Compound; Functional; Remark; Result; expt.
strontium titanate (100) [Pm3̄m]/lithium orthotantalate (001) [C2/c] heterojunction; r²SCAN+rVV10 with HSE06 band edges; -; "valence offset (film less substrate) 0.904 eV; conduction offset (film less substrate) -1.92 eV"; -
silicon carbide (111)A [F4̄3m]/gallium nitride (0001)B [P6₃mc] heterojunction, fit 3; r²SCAN+rVV10 with HSE06 band edges; -; "valence offset (film less substrate) 1.11 eV; conduction offset (film less substrate) 0.131 eV"; the interface of SiC with GaN: valence band offset = 1.02 eV (in size, on 6H-SiC, type-II), conduction band offset = 0.62 eV (in size, on 6H-SiC, type-II)
P-3m1 Mg3Sb2(10-11) on F-43m InP(110); r²SCAN+rVV10 with HSE06 band edges; -; "valence offset (film less substrate) 0.900 eV; conduction offset (film less substrate) 0.0355 eV"; -
gallium nitride (0001)B [P6₃mc]/strontium hydride (001) [Pnma] interface, fit 2; r²SCAN+rVV10; -; "work of separation 1.95 J/m²; shortest distance across 1.64 Å; interface dipole 2.81 eV"; -
InSe on MoS2; r²SCAN+rVV10; -; "binding energy 14.3 meV/Å²; spacing 3.49 Å; interface dipole -0.00838 eV"; -
Ge dissolved in Cu at 400 K; r2SCAN; -; "free energy of segregation to grain boundaries -0.411 eV; segregation energy at the deepest site -0.565 eV; volume added per dissolved atom 3.68 Å³"; -
CoSn (101̄0) [P6/mmm]/nickel monosilicide (011) [Pnma] interface; r²SCAN+rVV10; -; "work of separation 3.05 J/m²; shortest distance across 2.09 Å; contact potential -0.353 eV"; -
magnesium (0001) [P6₃/mmc] contact to barium telluride (100) [Fm3̄m]; r²SCAN+rVV10 with HSE06 band edges; this method failed a lab check: a barrier's change between two metals on one substrate; "electron barrier 0.432 eV; hole barrier 1.61 eV"; -
strontium molybdate (001) [I4₁/a]/palladium disulfide (001) [Pbca] heterojunction; r²SCAN+rVV10 with HSE06 band edges; -; "valence offset (film less substrate) -2.88 eV; conduction offset (film less substrate) 1.40 eV"; -
potassium iodide (100) [Fm3̄m]/indium niobate (010) [P2/c] heterojunction; r²SCAN+rVV10 with HSE06 band edges; -; "valence offset (film less substrate) 0.788 eV; conduction offset (film less substrate) 0.630 eV"; -
InₓGa₁₋ₓAs (x = 0.5)–GaAs₁₋ₓSbₓ (x = 0.8125) heterointerface, pseudomorphic on InP(001); HSE06 with spin–orbit coupling; -; "electron barrier from the first layer into the second 0.642 eV; hole barrier from the first layer into the second -0.664 eV; calculated first layer's gap 0.652 eV; calculated second layer's gap 0.630 eV"; -
CuAu₃ (100) [Pm3̄m] contact to Ba₄As₂O (001) [I4/mmm]; r²SCAN+rVV10 with HSE06 band edges; this method failed a lab check: a barrier's change between two metals on one substrate; "electron barrier 0.672 eV; hole barrier 0.461 eV"; -
TmMg (110) [Pm3̄m]/copper (110) [Fm3̄m] interface, fit 4; r²SCAN+rVV10; -; "work of separation 2.89 J/m²; shortest distance across 2.48 Å; contact potential -0.724 eV"; -
monolayer molybdenum disulfide in contact with vanadium (110); r²SCAN+rVV10; the sheet didn't stay whole; "unrelaxed work of separation 2.45 J/m²; spacing 2.01 Å; work function of the contact 4.94 eV; change of vacuum level on adding the sheet 0.0514 eV"; -
ScPdSb (100) [F4̄3m]/bismuth oxychloride (001) [P4/nmm] interface; r²SCAN+rVV10; -; "work of separation 0.489 J/m²; shortest distance across 2.54 Å; interface dipole -0.658 eV"; -
cobalt (101̄0) [P6₃/mmc] contact to arsenic telluride (100) [C2/m]; r²SCAN+rVV10 with HSE06 band edges; this method failed a lab check: a barrier's change between two metals on one substrate; "electron barrier 0.199 eV; hole barrier 0.466 eV"; -
Hf₃Ca/a-Al₂O₃; r2SCAN; "a learned potential made the glass; this method failed a lab check: effective work function on HfO₂"; effective work function 3.31 eV; -
germanium (110)–YGe interface; r2SCAN; -; interface energy 0.744 J/m²; -
Fdd2 Sr3P4(100) on F-43m InP(110), fit 2; r²SCAN+rVV10 with HSE06 band edges; -; "valence offset (film less substrate) -0.151 eV; conduction offset (film less substrate) -0.0320 eV"; -
B1 ZrN; r2SCAN; -; "density 7.25 g/cm³; energy above competing phases 16 meV/atom; cohesive energy 7.18 eV/atom; states at Fermi level 0.32 per eV per atom"; density = 7.09 g/cm³ (fcc), cohesive energy = 335 kcal/mol, or 7.26 eV per atom
barium zirconate (100) [Pm3̄m]/silver indium telluride (001) [I4̄2d] heterojunction; r²SCAN+rVV10 with HSE06 band edges; -; "valence offset (film less substrate) -1.42 eV; conduction offset (film less substrate) 2.46 eV"; -
yttrium disilicide (001) [I4₁/amd] contact to zinc telluride (110) [F4̄3m], fit 2; r²SCAN+rVV10 with HSE06 band edges; this method failed a lab check: a barrier's change between two metals on one substrate; "electron barrier 1.13 eV; hole barrier 0.904 eV"; -
cesium hydride (100) [Fm3̄m]/germanium (100) [Fd3̄m] heterojunction; r²SCAN+rVV10 with HSE06 band edges; -; "valence offset (film less substrate) -0.793 eV; conduction offset (film less substrate) 1.76 eV"; -
I-42m Zr3GeO8(001) on Fm-3m BaTe(100); r²SCAN+rVV10; -; "work of separation 0.721 J/m²; shortest distance across 2.82 Å; interface dipole 0.770 eV"; -
AlGaAs₂ (110)–lanthanum monosilicide interface; r²SCAN with HSE06 band edges; "this method failed a lab check: a barrier's change between two contacts on one III–V crystal; this method failed a lab check: a barrier's change between two nitrides or other such compounds on Si or Ge"; "electron barrier 1.09 eV; hole barrier 0.654 eV"; -
zinc oxide (112̄0) [P6₃mc]/lanthanum indate (110) [Pnma] interface; r²SCAN+rVV10; -; "work of separation 1.68 J/m²; shortest distance across 1.91 Å; interface dipole 0.622 eV"; -
tantalum (110) [Im3̄m] contact to NaScO₂ (101̄4) [R3̄m]; r²SCAN+rVV10 with HSE06 band edges; this method failed a lab check: a barrier's change between two metals on one substrate; "electron barrier 1.79 eV; hole barrier 3.99 eV"; -
tungsten diselenide (0001) [P6₃/mmc]/germanium (100) [Fd3̄m] heterojunction, fit 2; r²SCAN+rVV10 with HSE06 band edges; -; "valence offset (film less substrate) -0.645 eV; conduction offset (film less substrate) 0.0997 eV"; -
scandium oxide (110) [Ia3̄]/silicon (110) [Fd3̄m] interface; r²SCAN+rVV10; -; "work of separation 1.26 J/m²; shortest distance across 1.70 Å; interface dipole -2.59 eV"; -
ScAl₃N₄ (010) [Cm] [wurtzite (11-20)]/aluminum carbide (0001) [R3̄m] heterojunction; r²SCAN+rVV10 with HSE06 band edges; -; "valence offset (film less substrate) -1.32 eV; conduction offset (film less substrate) 1.58 eV"; -
P-3m1 CaMg2N2(0001) on Cmcm BaZnOS(110); r²SCAN+rVV10 with HSE06 band edges; -; "valence offset (film less substrate) 0.765 eV; conduction offset (film less substrate) 0.693 eV"; -
Fm-3m Ag(110) on Cmc21 Sr2Nb2O7(010); r²SCAN+rVV10 with HSE06 band edges; this method failed a lab check: a barrier's change between two metals on one substrate; "electron barrier 0.0878 eV; hole barrier 3.96 eV"; -